SevenNet-0 (machine-learned potential) predicts that InLu3O6 (space group #148) has an elastic constant C44 of 58.14 GPa, a Poisson's ratio (Hill average) of 0.321, a longitudinal speed of sound in a polycrystal of 5.084 km/s, a transverse speed of sound in a polycrystal of 2.613 km/s and an elastic Debye temperature of 362.4 K.
MS-PBEl gives CGeSn8 (space group #160) a density of states within about 0.2 eV of the Fermi level of 0.210 states/eV per atom.